| Crystal | Symmetry | Theory | Total magnetic moment per atom [Bohr magnetons per atom] |
|---|---|---|---|
| inverse perovskite SnSr3O | - | r2SCAN+rVV10 | 0.00 |
| ordered CrSeI0.5Br0.5 | Ama2 | r2SCAN+rVV10 | 1.00 |
| Ga2PdLu | Cmcm | r²SCAN | 0.00 |
| Lu2KF7 | Cmmm | r²SCAN | 0.00 |
| Hg2GeS4 | I-4 | r²SCAN | 0.00 |
| Ruddlesden-Popper Sr2ZrO4 | I4/mmm | r²SCAN | 0.00 |
| KNa(N3)2 | P4/mcc | PBEsol | 0.00 |
| TlF | Fm-3m | rev-vdW-DF2 | 0.00 |
| CdCu3SeI3 | P-3m1 | r2SCAN+D4 | 0.00 |
| Y2Zr2MoH6 | I4/mmm | PBEsol | 0.00 |
| Pd3Ge | Pbam | r²SCAN | 0.00 |
| LuOAt | C2/m | r2SCAN+D4 | 0.00 |